Li2CuIn (No. 216) by r²SCAN -> heat of formation -0.24 eV per atom
ZrRhCu2(1 1 0) surface (No. 139) by r²SCAN+rVV10 -> E_vac − EF 4.57 eV
Tl2TiS4 (No. 61) by Meep, on r²SCAN with the gap of HSE06 -> wire grid polarizer contrast ratio at 193 nm 26.0 dB, transmission of the wire grid at 193 nm 28 %
Ca3SbBO3 (No. 194), temperature: 300, mass of: Ca, mass: 87.6 by Boltzmann equation in r²SCAN+rVV10, with Ca's mass set to 87.6 -> average lattice thermal conductivity at 300 K (BTE, r2SCAN) with the atomic mass of one element changed 2.54 W m-1 K-1, r2SCAN Boltzmann-transport lattice thermal conductivity κl along the best-conducting direction at 300 K after mass substitution on one element 2.85 W m-1 K-1, κ_lat along the lowest-conductivity axis (T = 300 K, BTE, r²SCAN, mass of one atomic species changed) 2.39 W m-1 K-1, ratio of maximum to minimum directional lattice thermal conductivity at 300 K from the Boltzmann transport equation with r2SCAN and an altered atomic mass for one element 1.19, orientationally averaged lattice thermal conductivity κl at 300 K with monoisotopic elements and mass substitution on one species (Peierls–Boltzmann equation, r2SCAN) 2.60 W m-1 K-1, mean relative phonon linewidth at 300 K (BTE, r2SCAN, one element's mass changed) 3.75 %
Sr3NpO6 (R-3) by r²SCAN (remark: the magnetic order is undecided) -> magnetic moment per atom 0.00 μ_B/atom
Mg3NiO4 (No. 221) by r²SCAN+U with independent particles and r²SCAN+U's gap, where absorption reaches 1 per μm (remark: by direct transitions alone, 0.40 eV above the indirect gap) -> absorption onset (α = 1 μm⁻¹) 4.30 eV
Co3Ga7(1 1 0) surface (No. 229) by r²SCAN -> specific surface energy 1.16 J/m^2
CaMnSi2O6(2 2 -1) surface (No. 15) by r²SCAN+U -> specific surface energy 1.09 J/m^2